Computed values

compound & space group & case & theory & result & experimental value \\
\hline
Ba4Mg & I4/mmm & - & r2SCAN+rVV10 & magnetization M 0.0 μB/atom & - \\
Zr2NiAs & P21/m & (10-1) surface, no spin & r2SCAN+rVV10 & γ$_{surf}$ 1.8 J m-2 & - \\
N3 Sc2 Ti1 & P-3m1 & spin-orbit: if heavy & isotropic Eliashberg theory in r2SCAN & isotropic Migdal–Eliashberg critical temperature 0.4 K & - \\
Au12 Hg1 Sn6 & R-3 & - & r2SCAN+rVV10, from the optical spectrum & plasma frequency of the Drude term 4.36 eV & - \\
S5 Sb4 & P2$_{1}$ & - & hybrid DFT (HSE06) & calculated band-gap energy 2.0 eV & - \\
argyrodite Cu$_{8}$SiS$_{6}$ & - & - & r2SCANh & V/N 16 Å3/atom & - \\
La2B3C2 & Cmmm & - & DFT (r2SCAN) & V/N 14 Å3/atom & - \\
La1 P2 Rh2 & P4/nmm & - & r2SCAN, from the elastic constants & compressional wave speed in the polycrystal 5.72 km/s; polycrystalline transverse sound velocity 3.05 km/s; θ$_{D}$ from the elastic constants C$_{ij}$ 394 K & - \\
O6 Sc5 & C2/m & (1 0 -1) slab & DFT (r2SCAN) & electron work function 1.8 eV & - \\
Ge4Te3Se & R3m & (10-11) surface & DFT (r2SCAN) & γ$_{surf}$ 0.2 J m-2 & - \\
Bi24 O41 V2 & P222 & (0 1 1) slab & DFT (r2SCAN) & γ$_{surf}$ 0.6 J m-2 & - \\
PbHgS & Cmme & - & r2SCAN+rVV10 & CIELAB a* − b* 7.0 & - \\
Al5 As3 S3 & Cm & - & HSEsol, of the electrons alone, at long wavelengths & refractive index anisotropy (Δn) 0.059; index of refraction (n) 2.518 & - \\
As2 C3 Ti5 & R-3m & - & phonons alone in PBEsol, at 300 K & electron mean free path λ (300 K) 4.6 nm & - \\
BeAl2O4 & Pnma & - & r2SCANh & enthalpy of formation -3.3 eV per atom & formation enthalpy = -2299 kJ/mol (orthorhombic) \\
In1 Mg2 Sm3 & P-3m1 & - & DFT (r2SCAN) & ρ(300 K) for 8 nm × 8 nm wire (r2SCAN, SOC-corrected where applicable) 172.5 uOhm cm; Drude relaxation time at room temperature (r2SCAN, with any spin-orbit correction) 7.1 fs; phonon-limited resistivity at 77 K from the Ziman formula (r2SCAN, including any spin-orbit correction) 29.79 uOhm cm; r2SCAN plasma energy including any spin-orbit correction 2.15 eV; temperature coefficient of the phonon-limited resistivity at room temperature (r2SCAN, with any spin-orbit correction) 0.348 % per K; maximum-to-minimum directional resistivity ratio 1.09 & - \\
As1 Cd1 Ge1 P1 & I2$_{1}$2$_{1}$2$_{1}$ & temperature: 300, mass of: Cd, mass: 200.6 & Boltzmann equation in r2SCAN, with Cd's mass set to 200.6 & r2SCAN Boltzmann-transport lattice thermal conductivity κ$_{lat}$ at room temperature, averaged over x, y and z, with the mass of one element artificially changed 6.35 W/mK; r2SCAN Boltzmann-transport lattice thermal conductivity κ$_{l}$ along the best-conducting direction at room temperature after mass substitution on one element 6.63 W/mK; lattice thermal conductivity along the least conductive direction at room temperature (BTE, r2SCAN, one element's atomic mass modified) 5.92 W/mK; r2SCAN-BTE phonon thermal conductivity anisotropy factor (highest/lowest direction) at room temperature after changing the atomic mass of one element 1.12; mean phonon thermal conductivity of the isotopically pure crystal at room temperature from the Boltzmann transport equation in r2SCAN, with the mass of one element altered 6.51 W/mK; average phonon linewidth-to-frequency ratio at room temperature from the r2SCAN Boltzmann transport equation with the mass of one element modified 0.91 % & - \\
Cl1 S1 Sr1 & Cmce & wavelength: 355, thickness: 2000, diameter: 50, bias: 3, gap: HSE06, bands: semilocal & AMSET (on r2SCAN's bands) & electron mobility (μ$_{e}$) in the PD 4.9 cm²/(V s); μ$_{p}$ in the photodiode 5.1 cm²/(V s) & - \\
Na2CuP & Cmcm & (100) surface & r2SCAN+rVV10 & valence band maximum below the vacuum level 2.4 eV & - \\
C2 Sb1 Ti3 & P6$_{3}$/mmc & - & DFT (r2SCAN) & enthalpy of formation -0.9 eV per atom & - \\
rock-salt baria & - & - & PBE0 & magnetization M 0.0 μB/atom & - \\
PtAu2Sn4 & C2/m & - & r2SCAN+rVV10 & bulk modulus B 93 GPa & - \\
orthorhombic LaGaO3 & Pnma & - & r2SCAN+rVV10 & magnetization M 0.0 μB/atom & - \\
Ba4 O1 Zn1 & Immm & (3 1 0) slab & DFT (r2SCAN) & electron work function 2.3 eV & - \\